Crystal	Case	Theory	Remark	Energy cost of moving the N atom from the film into the electrode [eV]
a shorted capacitor of wurtzite Al0.67Sc0.33N (0001) between Mo(110) electrodes	8 cation planes thick, ordered alloy with zigzag chains of the rarer cation, bcc Mo strained to fit the film, abrupt single-domain model, polarized from bottom to top, with one N moved from the film's outermost layer into the electrode at the top interface, one per 83 Å², neutral cell	RPBE on r²SCAN+rVV10 geometries	not checked against measurements	1.87